DFT results

When trigonal Bi2 Cd1 Sb2 Te7 (P3m1) (on the lattice of PbBi2Sb2Te7) is calculated with HSE06@PBE, the calculated bandgap energy is 0.54 eV.
We ran r2SCAN+rVV10 on orthorhombic ordered Mg0.5Zn0.5O (Pmmn) (+2.4% uniaxial strain along [001]) and found that its calculated bandgap energy is 2.57 eV. As measured, Mg0.5Zn0.5O (alloy) has a band gap of 4.5 eV (film).
When CuAu-ordered InGaP2 (P-4m2) (-2% biaxial strain in the (001) plane) is calculated with GW (G₀W₀@PBE), the calculated bandgap energy is 1.44 eV. As measured, unstrained Ga0.5In0.5P (alloy, F-43m) has a band gap of 1.98 eV.
We ran B3LYP on orthorhombic Hf1 O8 Ti2 Zr1 (C222) (+0.75% biaxial strain in the (001) plane) and found that its calculated bandgap energy is 4.04 eV.
We ran revPBE on InAlSb2 (R3m) (at 2 GPa) and found that its calculated bandgap energy is 0.57 eV.
When orthorhombic ordered Hf0.25Ti0.75O2 (Immm) (+0.75% biaxial strain in the (001) plane) is calculated with HSE06, the calculated bandgap energy is 3.49 eV.
We ran LDA on trigonal Hf1 S1 Se1 (P3m1) (+1% biaxial strain in the (0001) plane) and found that its calculated bandgap energy is 0.54 eV.
We ran HSE06@PBE on trigonal ordered Na0.75Li0.25S (P-3m1) (+2.4% biaxial strain in the (0001) plane, other dimensions held) and found that its calculated bandgap energy is 2.46 eV.
When orthorhombic Si2 V1 W1 (Pmm2) is calculated with PBEsol+SOC, the calculated bandgap energy is 0.00 eV.
We ran LDA on a sheet of MgSnS2 and found that its calculated bandgap energy is 1.44 eV.
When Fe2CoPt3Ni2 (Pmm2) is calculated with SCAN, the calculated bandgap energy is 0.00 eV.
When rhombohedral Bi2 Pb1 Sn1 (R3m) (at 4 GPa) is calculated with LDA, the calculated bandgap energy is 0.00 eV.
We ran LAK on orthorhombic ordered Ta0.5Nb0.5O2 (Cmmm) (at 4 GPa) and found that its calculated bandgap energy is 0.00 eV.
We ran PBE on rhombohedral C1 P1 Ti1 W1 (R3m) and found that its calculated bandgap energy is 0.00 eV.
When W2MoSi6 (C222) (-1.5% uniaxial strain along [001], other dimensions held) is calculated with HSE06, the calculated bandgap energy is 0.29 eV.
We ran HSE06 on a sheet of Sb3 Te6 Y1 (on the lattice of BiSb3Te6) and found that its calculated bandgap energy is 1.25 eV.
We ran LAK on orthorhombic As3 Ga5 N2 (Imm2) (at 6 GPa) and found that its calculated bandgap energy is 0.00 eV.
When rhombohedral lunar caustic (R3m) is calculated with r2SCAN0, the calculated bandgap energy is 4.41 eV.
When LiCl (P63mc) is calculated with GW (G₀W₀@PBE), the calculated bandgap energy is 8.92 eV. When LiCl (NaCl structure, Fm-3m) is measured, the band gap is 9.4 eV.
When SrAg2Hg (Cmcm) (+2.4% uniaxial strain along [001]) is calculated with r2SCAN+SOC, the calculated bandgap energy is 0.00 eV.
When MnP-type FeP (Pnma) (+4.5% biaxial strain in the (001) plane) is calculated with r2SCAN, the calculated bandgap energy is 0.00 eV.
When tetragonal bismuth antimonate (P-4m2) is calculated with RPBE, the calculated bandgap energy is 0.00 eV.
We ran r2SCAN on a sheet of Re1 S3 Se3 W2 and found that its calculated bandgap energy is 0.00 eV.
When orthorhombic ordered W0.5Mo0.5 (Cmmm) (+2% biaxial strain in the (100) plane) is calculated with PBE, the calculated bandgap energy is 0.00 eV.